Calculated properties

* Si(OH)₂F-OH(aq) hydrolysis via Si–O scission, 3 further explicit waters, in pure water, an alternative to the lowest path found, associative path: LC-ωPBE-D3(BJ)/SMD//B3LYP-D4 (remark: this method missed its lab check; a structure keeps a stray imaginary mode) ΔG‡(25 °C, largest rise from reactants or any earlier minimum) 56.7 kJ/mol
* non-crystalline In–Ga–Zn oxide with [In]:[Ga]:[Zn] = 2:1:2, metal with a share of the trapped electrons at an O vacancy holding one H (charge -1; with two electrons trapped on metals): r²SCAN (remark: such values missed their lab check; a learned potential made the glass; most sites may ionize in a larger cell; some sites include a lasting rearrangement of the glass; most sites are probably less stable than at charge +1) mean absolute ⁶⁷Zn quadrupolar coupling constant C_Q over 5 sites where that atom is Zn 25.1 MHz, minimum magnitude of the ⁶⁷Zn quadrupolar coupling constant C_Q over 5 sites where that atom is Zn 13.5 MHz, greatest magnitude of C_Q = e²qQ/h for ⁶⁷Zn among 5 sites where the species is Zn 35.2 MHz, standard deviation (1σ) of the magnitude of the ⁶⁷Zn quadrupolar coupling constant C_Q over 5 Zn sites 9.4 MHz
* pseudomorphic Si₀.₅Ge₀.₅/Si(001), Ge atom (bonded to 4 Si at 2.40 to 2.60 Å; 3.6 Å from the defect's centre; 0.9 Å into the Si0.5Ge0.5 from the interface) at a Si vacancy (charge -2; 3.5 Å into the Si0.5Ge0.5 from the interface) in a stack: HSE06 ΔSCF (remark: atoms' shifts narrowly missed their lab check; one small model of the interface) Ge 2p BE shift vs. the same atom without the defect -0.84 eV
* thermal ALD of Ni2Si on Ni-terminated δ-Ni2Si(100) (axes b < a < c) from Ni(CH2CHCH2)Cp, then Si2H6, doses: 10 Pa for 2 s then 100 Pa for 10 s, with 5 s purges: a mean-field microkinetic model on r²SCAN+rVV10//rev-vdW-DF2 (worse than guessing on published processes) (remark: this model missed its lab check; growth from the precursor alone may be false; the precursor already loosens a ligand as it lands; the model has no sink for the precursor's carbon, so any that stays limits growth; saturation is unsure, as dense layers rebuild the surface; no growth of Ni2Si; that may be false, as this functional puts deposition too far uphill) net growth per cycle (GPC) of Si at 100 °C 0.00 atoms/nm²
* initially bare MgO(100), then modified (O replaced by 2 F: 5.7 per nm²), recoil ejection of F from the surface, kick along the outward normal to the F atom, which has 3 F-Mg bonds to the surface and is outermost, 1.41 nm² cell at 0 K: PBEsol on r²SCAN geometries (remark: not checked against measurements) vertical dissociation energy for removing a neutral fluorine atom at fixed geometry 7.76 eV
* amorphous InGaO_x (In/Ga = 1/2), 14 O atoms (those within 4 Å of the defect) at an O vacancy (charge +2; the missing O was bonded to 2 In and 1 Ga; nearest metals Ga at 2.0 Å, In at 2.1 Å, In at 2.5 Å, In at 3.0 Å and In at 3.2 Å): r²SCAN (remark: not checked against measurements; a learned potential made the glass; without the cell's charged background, about 0.2 eV higher per unit of positive charge) average initial-state O 1s core-level binding energy shift relative to the same atoms in the defect-free structure 0.26 eV
* Ni₃Si (Pm3̄m, no. 221), Cuᵢ defect: optB86b-vdW on r²SCAN geometries (remark: not checked against measurements; it pushes an atom of Ni off its site) E_sol(Cu) vs. bulk Cu 3.67 eV
* one N atom replacing one O atom in amorphous In-Zn oxide (In:Zn atomic ratio 1:2), at an O site originally bonded to Zn at 1.94 Å, In at 2.17 Å, In at 2.17 Å, Zn at 2.32 Å: r²SCAN (remark: a learned potential made the glass; not checked against measurements, and a related check on crystals missed; the RPA puts such levels lower in energy; one site in one model; includes a lasting rearrangement of the glass) Ec − ε(+1/-1) 0.48 eV
* a Si dangling bond (backed by three N) with added S near the interface of Si3N4 on the polar faces of GaN, 1.0 Å into the amorphous Si3N4 from interface 2, the N face, (000-1), of GaN against Si3N4: TASK (remark: one site in one model; a metastable level in HSE06; a lower structure may be missing; the passivant also bonds to other atoms; the same calculation in HSE06 missed its lab check) 0/-1 trap level above the GaN valence band edge 1.18 eV
* reaction Rh(CH2CHCHCH2)(Cp)* + H* → Rh(CH2CHCHCH2)* + CpH* on Rh(111) precovered with 12.7 H per nm², 1.57 nm² cell: r²SCAN+rVV10//rev-vdW-DF2 (remark: the same calculation in rev-vdW-DF2 missed its lab check on clean surfaces' barriers; an adsorbate's ring lies on the surface, and has nearly left its metal; an adsorbed state may be short-lived; the barrier may be too low, as DFT didn't follow the whole path; the slab's lower magnetic state isn't used) transition-state energy relative to the separately adsorbed reactants 0.80 eV
* MoOI on the Si-terminated (110) surface of Mo₅Si₃: rev-vdW-DF2 (remark: this method missed its lab check) adsorbate binding energy (negative = attractive) -5.50 eV, E_form using solid Mo and HI, H₂O and H₂ gases as references -2.07 eV
* Cu(dmap)2 adsorbed on Al-terminated θ-CuAl2(001) precovered with 16.4 H per nm², 1.83 nm² cell, dmap: 1-dimethylamino-2-propoxide: rev-vdW-DF2 (remark: this method missed its lab check on clean surfaces; the surface itself rearranges; a bond is so stretched that an adsorbate may be little more than its pieces; the layer rearranges into a higher form than its reference, and a lower one may exist; an adsorbed state may be short-lived; it may split as it lands; may include a further rebuilding of the surface) adsorbate binding energy (negative = attractive) -3.63 eV, change in adsorption energy relative to the clean surface (positive = weaker binding) 1.21 eV
* dissociation of Ni(CH₂CHCH₂)₂* into Ni(CH₂CHCH₂)* and CH₂CHCH₂* on the Si-terminated NiSi₂(111) slab precovered by CH₃ at 5.2 per nm², 1.15 nm² cell: rev-vdW-DF2 (remark: this method missed its lab check on clean surfaces' barriers; the barrier may be too high, as the path starts above the reactants' lowest state; the saddle has no imaginary mode on a rigid slab) barrier height from the adsorbed reactant to the transition state 0.43 eV, transition-state energy referenced to the vapour-phase reactant -1.19 eV, TS energy shift, covered minus clean surface, gas-referenced 1.54 eV
* TaN (P-6m2), free-standing 3.03 nm thick (0001) film, 21 atomic layers, both faces Ta-terminated, 300 K, current along [11-20], by projection on atomic spheres: r²SCAN (remark: magnetic here, unlike the bulk, perhaps spuriously; functionals differ widely on its moments; another spin state competes) proportion of conductance from surface states in the ballistic limit (weight within 5 Å of the surface exceeding 75%) 87 %
* CH₃CH₂I* → CH₃CHI* + H* on Ru(0001) at a precoverage of 1.3 COD per nm², 1.59 nm² cell, cod: 1,5-cyclooctadiene: rev-vdW-DF2 (remark: this method missed its lab check on clean surfaces' barriers; a lower path, on which other bonds change too, may exist; a reactant or product has no intact minimum; further bonds break past the saddle) barrier height from the adsorbed reactant to the transition state 0.85 eV
* tetragonal (P42/nmc) Hf0.5Zr0.5O2 with Sr on 3.12% of the cation sites and compensating vacancies on 1.56% of the O sites, clamped to the polar phase's (001) plane at -1% biaxial strain, in its own lowest orientation, one quasi-random Zr16Hf15SrO63 cell: r²SCAN+rVV10 (remark: this method missed its lab check) total energy relative to the ferroelectric orthorhombic (Pca2_1) film 41.8 meV per formula unit
* Cl diffusion along the coherent interface of Rh(111) with Ru(0001), matched at 1:1 surface cells, rotated by 0°, Ru strained by -0.6% and -0.6%: RPBE (remark: the same calculation in r2SCAN missed its lab check; an idealized interface) Cl_Rh–V_Rh pair migration barrier along [1̄01] 2.08 eV, Cl_Rh–V_Rh pair migration barrier along [12̄1] 2.08 eV, migration energy of the Cl interstitial or interstitialcy along [1̄01] 1.13 eV, migration energy of the Cl interstitial or interstitialcy along [12̄1] 1.13 eV
* (101) surface of α-cristobalite SiO₂ with a single-silanol density of 4.9 nm⁻², C atom (in C8H19HfN2O2; bonded to 2 H, N and C; one of 2 alike) of the adsorbed product of the step O-Hf(NEtMe)3* + AcOH → O-Hf(NEtMe)2(OAc)* + HNEtMe (earlier: Hf(NEtMe)4 binds at O-H and loses NEtMe as HNEtMe), coverage 0.61 per nm²: PBEsol ΔSCF on r²SCAN+rVV10 geometries (remark: not checked against measurements; the product may have lower forms) EB(C 1s) − EB(C 1s of C bonded to 2 H, N and C in gas-phase Hf(NEtMe)4) -0.27 eV
* InP, Rh_In defect, net spin 1 μB at charge +1 and 2 μB at charge 0: r²SCAN (remark: the spin is unsure) generalised configuration coordinate offset ΔQ between the +1 and 0 charge states 2.33 amu^½ Å, ΔR_max between charge states +1 and 0 0.11 Å
* non-crystalline In–Ga–Zn oxide with [In]:[Ga]:[Zn] = 3:2:1, O atom (bonded to 2 In and 1 Ga; 3.97 Å from the defect) at interstitial H (charge -1; as H on metal; nearest metals In at 1.9 Å, In at 1.9 Å, Zn at 2.3 Å, In at 2.7 Å and Ga at 3.3 Å): r²SCAN (remark: not checked against measurements; a learned potential made the glass; usually not the lowest form at this charge; without the cell's charged background, about 0.2 eV higher per unit of positive charge; with the core hole its sign may differ) O 1s XPS binding energy shift (initial-state approximation) referenced to the mean of all O sites in the defect-free film 0.01 eV, O 1s binding energy shift in the initial-state approximation, relative to the same atom without the defect -0.09 eV
* 3C-SiC, Au_Si defect, in its lowest form at each charge: r²SCAN (remark: the spin is unsure; not checked against measurements) defect relaxation volume for q = 0 8.8 Å3, strain derivative of the formation energy in charge state 0 under tensile biaxial strain in the (001) plane -168 meV/%, strain derivative of the defect formation energy under uniaxial tension along [110], charge state 0 -89 meV/%
* monoclinic ZrO₂, Mg_Zr-N_O, charge +2, spin 1/2, on the O site with 3 Zr at a mean 2.09 Å, about C1 symmetry, nucleus: Zr with 6 O at 2.00 to 2.30 Å and 1 N at 2.63 Å, 2.63 Å from the atom with the most spin: r²SCAN on HSE06 geometries (remark: the isotropic part is numerically unsure by about 3 MHz; the isotropic part lacks core polarization; in a test radical the isotropic part was over 25% off the all-electron value) a_iso(⁹¹Zr) 10.4 MHz
* amorphous GaZnO_x (Ga/Zn = 5/1), O atom (bonded to 2 Ga and 1 Zn; 2.41 Å from the defect) at an O vacancy holding two H (charge +2; as one H on metal and a hydroxyl; the missing O was bonded to 3 Ga; nearest metals Ga at 1.9 Å, Ga at 2.0 Å, Ga at 2.1 Å, Zn at 3.0 Å and Ga at 3.1 Å): LAK on r²SCAN geometries (remark: such values missed their lab check; a learned potential made the glass) oxygen-17 quadrupolar coupling C_Q 4.87 MHz
* rutile GeO2 (P42/mnm) with Ta on 2.08% of the Ge sites (7.5×10²⁰ cm⁻³), periodic array of neutral dopants, at the undoped r2SCAN lattice, no spin-orbit coupling: TASK on r²SCAN geometries (remark: not checked against measurements) average position of the lowest majority-spin Ta d state in the conduction band above E_VBM 5.18 eV, minimum energy of the lowest spin-majority Ta d level in the CB, measured from the valence band maximum 5.13 eV, top of the lowest majority-spin Ta d level in the conduction band above the valence band edge 5.23 eV, occupancy of the lowest majority-spin Ta d level in the conduction band 0.0 %, percentage of the lowest majority-spin Ta d level in the conduction band residing on Ta 62 %